DFT results

- BF₃ adsorbed on the clean W(110) surface, coverage 0.88 per nm², intact: vdW-DF2 closest bonding distance of adsorbate B to surface W 2.55 Å